Computed values

According to r2SCAN+D4, the (001) surface of LiTe [Pmmn] has a surface energy per unit area of 0.1 J m-2.
At the r2SCAN level, a (100)-oriented monoclinic Ag2O3Te surface [P21/c, monoclinic] shows a surface energy per unit area of 0.3 J m-2.